DFT results

reaction Ti(N(CH3)2)* + H* → Ti* + HN(CH3)2* on Si-terminated C49-TiSi2(021) (axes a < c < b); rev-vdW-DF2; titanium-nitrogen distance in the activated complex (bond being broken) 3.48 Å; N···H distance in the TS geometry (bond making) 1.59 Å; magnitude of the TS imaginary frequency with the slab atoms held fixed 923 1/cm; transition-state net Bader charge of the adsorbate 0.13 e; ZPE correction to the forward barrier -0.04 eV
reaction Ti(CH3NCH2)* → Ti* + CH3NCH2* on Al-terminated γ-TiAl(110); harmonic transition-state theory on r²SCAN+rVV10//rev-vdW-DF2 (remark: the same calculation in rev-vdW-DF2 missed its lab check on barriers; the surface itself rearranges; the energy of spin polarization is rev-vdW-DF2's; a much lower path may exist; the slab's lower magnetic state isn't used); log10 of the forward rate coefficient in s⁻¹ at 200 °C -7.7; log10 of the forward rate coefficient in s⁻¹ at 300 °C -4.1; log10 of the forward rate coefficient in s⁻¹ at 400 °C -1.6
cyclo-C(CCH)CHCH(O)CHCHCH adsorption structure on Mo(111); rev-vdW-DF2; d_min(C–Mo), adsorbate C to surface Mo 2.18 Å; d_min(O–Mo), adsorbate O to surface Mo 1.94 Å; r_max(C–C), adsorbate-internal bonds 1.52 Å; C–O bond distance in the adsorbate 1.42 Å
YPtP (space group P-6m2), r2SCAN structure; PBEsol; Sharvin conductance per unit area through the (0001) plane 0.429 ×10¹⁵ S/m²; Sharvin conductance per unit area through the (10-10) plane 0.403 ×10¹⁵ S/m²; Sharvin conductance per unit area through the (11-20) plane 0.399 ×10¹⁵ S/m²; Sharvin conductance per unit area through the (10-11) plane 0.464 ×10¹⁵ S/m²
gaseous Ti(MeCp)Cl3⁻, doublet, anion of: trichloro(methylcyclopentadienyl)titanium; ωB97X-D3(BJ); smallest Cl-Ti-MeCp angle 112 degrees; largest Cl-Ti-MeCp angle 120 degrees
the reaction cyclo[CH(CH3)CH2CH2CH2CH2]* → cyclo[C(CH3)CH2CH2CH2CH2]* + H* on Al/Sc-terminated Al3Sc(111); optB88-vdW//rev-vdW-DF2 (remark: the same calculation in rev-vdW-DF2 missed its lab check); activation energy (Ea) relative to the adsorbed reactant state 1.24 eV; TS energy vs. gas-phase reactant 0.59 eV
bare W(110) surface, ordered monolayer of the phosphonic acid C12H27O3P (R-PO(OH)2 → RPO3H* + ½ H2, R = dodecyl), 4.72 molecules per nm², 1 per cell; optB88-vdW on rev-vdW-DF2 geometries (remark: not checked against measurements; noisy by about 0.05 eV); bare-substrate work function 5.07 eV
single gas-phase pair of neutral V and Pb atoms, lowest electronic state found; scalar-relativistic r²SCAN; relative energy E_rel of the second-lowest vs. the lowest electronic configuration found at 1.8 Å 0.21 eV; relative energy E_rel of the second-lowest vs. the lowest electronic configuration found at 2 Å 0.13 eV; relative energy E_rel of the second-lowest vs. the lowest electronic configuration found at 2.2 Å 0.01 eV; relative energy E_rel of the second-lowest vs. the lowest electronic configuration found at 2.4 Å 0.05 eV
a-InGaZnO4 (cooling rate 270 K/ps), In atom (with a share of the trapped electrons; neighbours O at 2.19, 2.21, 2.31 and 2.31 Å; nearest metal In at 2.83 Å; 3.45 Å from the defect) at interstitial H (charge -1; as a hydroxyl; nearest metals Ga at 2.5 Å, In at 2.7 Å, Zn at 3.0 Å, In at 3.4 Å and In at 3.5 Å); r2SCAN (remark: a learned potential made the glass; it may ionize in a larger cell; metals trap two of the electrons, and in HSE06 such forms are almost never as stable as charge +1); change in s-orbital occupation in the atomic sphere relative to the same atom in the defect-free structure 0.14
(2×1)-reconstructed Si0.5Ge0.5(100) surface with every dimer atom capped by a single H, recoil ejection of GeH from the surface, kick along the outward normal to the group GeH as a whole, which has 2 Ge-Ge and 1 Ge-Si bonds to the surface and whose Ge lies 1.45 Å below the highest atom, 1.22 nm² cell at 0 K, one trajectory after a recoil of 8.735 eV; r²SCAN molecular dynamics; maximum restoring force on GeH 4.08 eV/Å; vertical displacement of GeH at maximum force 1.09 Å; polar ejection angle θ of GeH at the moment of escape 59 °; lateral KE of the ejected GeH as it comes clear 0.85 eV; kinetic energy of the GeH group about its centre of mass as it comes free 0.43 eV; slab kinetic energy as GeH clears the surface 0.79 eV
clean AlN(11-20), reaction Be (adatom) + Al (top layer) → Be (top layer) + Al (adatom) (incorporation of an adatom), 1.07 nm² cell; r²SCAN+rVV10; Bader charge of the Be atom (as an adatom) 0.31 e; Bader charge of the Be atom (in the top layer) 1.71 e
substrate-free TiO2 film (tetragonal rutile, P42/mnm) with (110) orientation and 4 layers of cations, 2×1 cell, with 2 × (O replaced by NH) on each face per 38 Å² cell; HSE06 on r²SCAN+rVV10 geometries (remark: this method missed its lab check; sensitive to the arrangement of H; the k-mesh can miss a band edge); IE from the bulk valence band edge (two-face mean) 6.50 eV
In3AlAs4 (space group P-43m), Sn on As's site, an ordered alloy; r²SCAN+rVV10 (remark: this charge state isn't settled); QTAIM charge of the Sn atom with the defect in the +1 charge state -0.51 e
gaseous Sc(NH2), name: amidoscandium; CCSD(T)//ωB97X-D3(BJ) (remark: not checked against measurements; spin-contaminated; not a one-electron transition, so may not be a spectrum's first strong band); VIE 6.48 eV
Al_In with added H near the a-HfO2/a-In2O3 interface, 3.0 Å into the amorphous In2O3 from interface 1; HSE06 (remark: one site in one model; one charge is only metastable; the glass itself may hold the carrier; this method missed its lab check); defect level (+3/+2) above EV of a-In2O3 2.11 eV
isolated GaN(10-10) slab of 2 cation planes built from the P6_3mc wurtzite phase, bare; r²SCAN+rVV10 (remark: not checked against measurements; the film left that phase as it relaxed, and what it became depends on the search; the k-mesh can miss a band edge); IP (average of both sides) 5.96 eV; mean electron affinity of the two faces 3.43 eV; computed electronic band gap (counting any surface states) 2.53 eV
t-phase Hf0.5Zr0.5O2 (space group P42/nmc) with 3.12 cation% Sc and 3.12 cation% P, stress-free, one quasi-random Hf15Zr15ScPO64 cell; LDA (remark: not checked against measurements); direction-averaged optical permittivity 5.32
the gas-phase ligand exchange CrO2Cl2 + Zn(C2H5)2 → CrO2(C2H5)Cl + Zn(C2H5)Cl; transition-state theory with Eckart tunneling on ωB97M-V//ωB97X-D3(BJ) (remark: not checked against measurements); log10 of the high-pressure-limit rate constant (cm³ molecule⁻¹ s⁻¹) at 100 °C -20.0; log10 of the high-pressure-limit rate constant (cm³ molecule⁻¹ s⁻¹) at 200 °C -19.1; log10 of the high-pressure-limit rate constant (cm³ molecule⁻¹ s⁻¹) at 300 °C -18.5; log10 of the high-pressure-limit rate constant (cm³ molecule⁻¹ s⁻¹) at 400 °C -18.0
monoclinic zirconium oxide, F-on-O substitution (F_{O}), charge +1, on the O site with 3 Zr at 2.05 to 2.16 Å, atom: Zr with 6 O at 2.05 to 2.24 Å and 1 F at 2.20 Å, 2.2 Å from the defect; HSE06 ΔSCF on r²SCAN geometries (remark: such values missed their lab check, which had only other elements); Zr 3d core-level shift (CLS) referenced to the ideal bulk crystal 0.51 eV
antipolar Pbca phase of Hf0.5Zr0.5O2 with Lu substituted on 18.8% of the cation sites and 4.69% of the O sites vacant for charge compensation, stress-free, one quasi-random Hf13Zr13Lu6O61 cell; r²SCAN+rVV10 (remark: a more distorted form of the stress-free antipolar phase is lower); effective coordination number of Lu 6.5; mean bond distance of Lu to its bonded neighbours 2.240 Å; effective coordination number of Hf 6.5; mean bond distance of Hf to its bonded neighbours 2.123 Å; effective coordination number of Zr 6.6; mean bond distance of Zr to its bonded neighbours 2.141 Å
amorphous HfO2 with 6.7 OH per 100 Å² of surface, reaction O-H* + Hf(NMe2)4 → O-Hf(NMe2)3* + HNMe2 (Hf(NMe2)4 = tetrakis(dimethylamido)hafnium) at a full inhibitor layer of trimethoxy(phenyl)silane (bound by SiPh(OMe)3 + H* → SiC8H11O2* + CH4O; 2.5 per nm²), 1.19 nm² cell, gas at 10 Pa; transition-state theory on HSE06-D3(BJ)//r²SCAN+rVV10 (remark: not checked against measurements; from a constrained structure, not a true saddle; one patch of a glass that a learned potential made; with estimated vibrations); log10(k/s⁻¹) from the adsorbed state at 250 °C -35.8
gas-phase reaction MgF → Mg + F; PBE0-D3(BJ) (remark: not checked against measurements); bond dissociation enthalpy (BDE) at 298 K 429.4 kJ/mol; reaction entropy change at 298 K, 1 bar 86 J/(mol K)
nitrided SiO2 on 4H-SiC(11-20), Si atom (bonded to 1 N at 1.78 Å and 3 C at 1.87 to 1.91 Å; 2.2 Å into the 4H-SiC from the interface) in a stack; PBEsol ΔSCF on HSE06 geometries (remark: atoms' shifts narrowly missed their lab check; one small model of the interface; the frozen core made Si's shifts 12% too large in test molecules); Si 2p core-level shift with respect to the mean binding energy in the 4H-SiC interior 0.37 eV; initial-state Si 2p binding-energy shift, referenced to the average in the 4H-SiC interior 0.22 eV; final-state contribution to the Si 2p core-level shift relative to the mean line inside the 4H-SiC 0.15 eV
wurtzite-structure (B4) CoO(0001) with 5.7 bridging OH per nm², standing in for the native oxide of cobalt, reaction MoOF4 → MoOF3* + F*, 1.40 nm² cell; HSE06-D3(BJ)//r²SCAN+rVV10 (remark: not checked against measurements; other bonds change too); adsorbed-product state energy with respect to the isolated reactants -2.48 eV
Ge–O bond cleavage in Ge(OH)3-OGe(OH)3 (a cluster model of GeO2) by HF together with H3O⁺ in aqueous solution, 3 further explicit waters, etchant at 1 mol/L, its parts already together, associative path; LC-ωPBE-D3(BJ)/SMD//B3LYP-D4 (remark: this method missed its lab check; in ωB97M-V/SMD it lies below a neighboring minimum, so is no barrier from that side); relative Gibbs energy of TS2 (hydrogen transfer, 25 °C, separated reactants as zero) 21.7 kJ/mol
amorphous phase of In-Ga-Zn-O with 1:4:1 cation stoichiometry, Ga atom (bonded to 4 O; 3.21 Å from the defect) at interstitial H (charge +1; as a hydroxyl; nearest metals Ga at 2.5 Å, In at 2.7 Å, Ga at 2.8 Å, In at 3.1 Å and Ga at 3.2 Å); r2SCAN (remark: not checked against measurements; a learned potential made the glass; without the cell's charged background, about 0.2 eV higher per unit of positive charge; with the core hole its sign may differ); Ga 1s binding energy shift in the initial-state approximation, relative to the Ga mean in the pristine film 0.50 eV; initial-state Ga 1s core-level binding energy shift relative to the same atom in the defect-free structure 0.18 eV
adsorbed CHCHCCH on the Mo–Si-terminated t-MoSi2(110) surface (t = tetragonal); optB88-vdW//rev-vdW-DF2 (remark: the same calculation in rev-vdW-DF2 missed its lab check); formation energy relative to CH4(g) and H2(g) 3.92 eV
H2O* → OH* + H* on Ru(0001) precovered with 11.8 O/nm², 1.02 nm² cell; r²SCAN+rVV10//rev-vdW-DF2 (remark: the same calculation in rev-vdW-DF2 missed its lab check on clean surfaces' barriers); reverse reaction barrier with respect to separately adsorbed products 0.62 eV; TS energy vs. gas-phase reactant 0.31 eV; coverage-induced shift of the transition-state energy from its clean-surface value, both relative to the gas phase 0.18 eV
dissociative (e,2e) reaction of gas-phase ZrF2(OH) leading to neutral ZrF(OH) and the F⁺ ion; CCSD(T)//ωB97X-D3(BJ) (remark: not checked against measurements; a ground state's spin is unsure); thermodynamic threshold energy at 0 K 24.32 eV
dissociation of adsorbed SiHF2 into SiHF* and F* on Si-terminated t-WSi2(112) (tetragonal); r²SCAN+rVV10//rev-vdW-DF2 (remark: not checked against measurements; the surface itself rearranges); reaction energy E_rxn, non-interacting separate adsorbates -0.34 eV
a free-standing (101) film of 6 cation layers cut from tetragonal (P42/nmc) HfO2, indexed on a 3.6 × 3.6 × 5.2 Å cell, bare, doped with 1 La for Hf and 1 interstitial H per 45 Å² cell, dopants in the middle layers; r²SCAN+rVV10 (remark: not checked against measurements; the doped film is only metastable; the k-mesh can miss a band edge); higher of the two faces' vacuum levels minus the valence band edge energy 7.14 eV; depth of the valence band maximum below the lower of the two surface vacuum levels 6.93 eV; EA (higher-vacuum-level surface) 2.65 eV; E_vac − E_CBM on the side where the vacuum level is lower 2.43 eV; computed electronic band gap (counting any surface states) 4.49 eV
polar orthorhombic (Pca21) Hf0.5Zr0.5O2, clamped to the polar phase's (111) plane at -1% biaxial strain, in its own lowest orientation, one quasi-random Hf16Zr16O64 cell; r2SCAN (remark: not checked against measurements); computed electronic band gap 4.59 eV